Simulation summary

With PBEsol, we obtain for Hg3MgZn3Se7 in P1 a longitudinal sound velocity vl (polycrystalline) of 3.566 km s⁻¹, a transverse sound velocity vt of the polycrystalline aggregate of 1.737 km s⁻¹ and an elastic-constant Debye temperature TD of 197.6 K.
Calculations on MgIn3Ga2O8 in Imm2 with PBEsol yield a longitudinal sound velocity vl (polycrystalline) of 5.993 km s⁻¹, a transverse sound velocity vt of the polycrystalline aggregate of 2.969 km s⁻¹ and an elastic-constant Debye temperature TD of 429.5 K.
With PET-OMAD-S (machine-learned potential), we obtain for NaSrP in F-43m, #216 a longitudinal sound velocity vl (polycrystalline) of 4.095 km s⁻¹, a transverse sound velocity vt of the polycrystalline aggregate of 2.180 km s⁻¹ and an elastic-constant Debye temperature TD of 237.6 K.
With PBEsol, we obtain for MgInBi in F-43m a longitudinal sound velocity vl (polycrystalline) of 2.933 km s⁻¹, a transverse sound velocity vt of the polycrystalline aggregate of 1.420 km s⁻¹ and an elastic-constant Debye temperature TD of 155.3 K.
With LDA, we obtain for BaSrGe in F-43m, #216 a longitudinal sound velocity vl (polycrystalline) of 3.054 km s⁻¹, a transverse sound velocity vt of the polycrystalline aggregate of 1.586 km s⁻¹ and an elastic-constant Debye temperature TD of 157.8 K.
With PBEsol, we obtain for BaCa2Si6 in R-3, #148 a longitudinal sound velocity vl (polycrystalline) of 5.887 km s⁻¹, a transverse sound velocity vt of the polycrystalline aggregate of 3.382 km s⁻¹ and an elastic-constant Debye temperature TD of 397.5 K.
Calculations on Sc6N3SO2 in C2/m, #12 with PBEsol yield a longitudinal sound velocity vl (polycrystalline) of 8.830 km s⁻¹, a transverse sound velocity vt of the polycrystalline aggregate of 5.301 km s⁻¹ and an elastic-constant Debye temperature TD of 762.8 K.
Calculations on ordered Mg0.5Hg0.5S in Pmc2_1, #26 with PBEsol yield a longitudinal sound velocity vl (polycrystalline) of 3.992 km s⁻¹, a transverse sound velocity vt of the polycrystalline aggregate of 1.804 km s⁻¹ and an elastic-constant Debye temperature TD of 210.4 K.
With GFN1-xTB (tight binding), we obtain for TiPd7 in Fm-3m, #225 a longitudinal sound velocity vl (polycrystalline) of 4.337 km s⁻¹, a transverse sound velocity vt of the polycrystalline aggregate of 1.927 km s⁻¹ and an elastic-constant Debye temperature TD of 259.7 K.
With SevenNet-0 (machine-learned potential), we obtain for ScCu4Au in F-43m, #216 a longitudinal sound velocity vl (polycrystalline) of 4.246 km s⁻¹, a transverse sound velocity vt of the polycrystalline aggregate of 1.900 km s⁻¹ and an elastic-constant Debye temperature TD of 263.8 K.
With PBEsol, we obtain for TiCrRu4Ir2 in Cmmm, #65 a longitudinal sound velocity vl (polycrystalline) of 6.235 km s⁻¹, a transverse sound velocity vt of the polycrystalline aggregate of 3.478 km s⁻¹ and an elastic-constant Debye temperature TD of 484.3 K.
Calculations on WMn2 in Fd-3m with SevenNet-l3i5 (machine-learned potential) yield a longitudinal sound velocity vl (polycrystalline) of 5.116 km s⁻¹, a transverse sound velocity vt of the polycrystalline aggregate of 2.613 km s⁻¹ and an elastic-constant Debye temperature TD of 376.5 K.
Calculations on ZrPt4Sn in F-43m with MACE-MPA-0 (machine-learned potential) yield a longitudinal sound velocity vl (polycrystalline) of 4.016 km s⁻¹, a transverse sound velocity vt of the polycrystalline aggregate of 1.794 km s⁻¹ and an elastic-constant Debye temperature TD of 230.8 K.
Calculations on PdAl in P213 with PBEsol yield a longitudinal sound velocity vl (polycrystalline) of 5.857 km s⁻¹, a transverse sound velocity vt of the polycrystalline aggregate of 3.094 km s⁻¹ and an elastic-constant Debye temperature TD of 424.5 K.
With PBEsol, we obtain for Pt2SO in Fmmm, #69 a longitudinal sound velocity vl (polycrystalline) of 4.169 km s⁻¹, a transverse sound velocity vt of the polycrystalline aggregate of 1.658 km s⁻¹ and an elastic-constant Debye temperature TD of 225.3 K.
Calculations on TiVMoCu in F-43m with MACE-MPA-0 (machine-learned potential) yield a longitudinal sound velocity vl (polycrystalline) of 5.453 km s⁻¹, a transverse sound velocity vt of the polycrystalline aggregate of 2.593 km s⁻¹ and an elastic-constant Debye temperature TD of 358.3 K.
With PBEsol, we obtain for Mg5ZnS2Te4 in Cm, #8 a longitudinal sound velocity vl (polycrystalline) of 4.131 km s⁻¹, a transverse sound velocity vt of the polycrystalline aggregate of 1.999 km s⁻¹ and an elastic-constant Debye temperature TD of 219.1 K.
With PET-OMAD-S (machine-learned potential), we obtain for RhAl in R-3m, #166 a longitudinal sound velocity vl (polycrystalline) of 6.257 km s⁻¹, a transverse sound velocity vt of the polycrystalline aggregate of 3.469 km s⁻¹ and an elastic-constant Debye temperature TD of 488.1 K.
With PBEsol, we obtain for Ba2Y2Zn3Ag5 in P1, #1 a longitudinal sound velocity vl (polycrystalline) of 3.136 km s⁻¹, a transverse sound velocity vt of the polycrystalline aggregate of 1.514 km s⁻¹ and an elastic-constant Debye temperature TD of 176.9 K.
Calculations on ordered Pt5In0.5Ga0.5 in C2/m, #12 with PBEsol yield a longitudinal sound velocity vl (polycrystalline) of 4.191 km s⁻¹, a transverse sound velocity vt of the polycrystalline aggregate of 1.851 km s⁻¹ and an elastic-constant Debye temperature TD of 250.8 K.
With PBEsol, we obtain for Y3Zr3Sb5As in Cm, #8 a longitudinal sound velocity vl (polycrystalline) of 4.574 km s⁻¹, a transverse sound velocity vt of the polycrystalline aggregate of 2.496 km s⁻¹ and an elastic-constant Debye temperature TD of 282.3 K.
Calculations on NaAgS in F-43m, #216 with PET-OMAD-S (machine-learned potential) yield a longitudinal sound velocity vl (polycrystalline) of 3.747 km s⁻¹, a transverse sound velocity vt of the polycrystalline aggregate of 1.837 km s⁻¹ and an elastic-constant Debye temperature TD of 226.7 K.
With SevenNet-l3i5 (machine-learned potential), we obtain for TiNbMoRu in F-43m, #216 a longitudinal sound velocity vl (polycrystalline) of 5.392 km s⁻¹, a transverse sound velocity vt of the polycrystalline aggregate of 1.988 km s⁻¹ and an elastic-constant Debye temperature TD of 266.4 K.
With PET-OMat-S (machine-learned potential), we obtain for ordered In0.5Ga0.5AlBSb3 in Cm, #8 a longitudinal sound velocity vl (polycrystalline) of 4.168 km s⁻¹, a transverse sound velocity vt of the polycrystalline aggregate of 2.298 km s⁻¹ and an elastic-constant Debye temperature TD of 253.8 K.